DFT results

When La₂Ir₃Sn (R3̄m) is calculated with DFT-r2SCAN, the reflectance (450 nm) is 51 %, the reflectance (550 nm) is 52 %, the reflectance (633 nm) is 56 % and the reflectance (650 nm) is 57 %.

We ran DFT-r2SCAN on CaIrPN (P4/nmm) and found that its reflectance (450 nm) is 26 %, its reflectance (550 nm) is 27 %, its reflectance (633 nm) is 26 % and its reflectance (650 nm) is 26 %.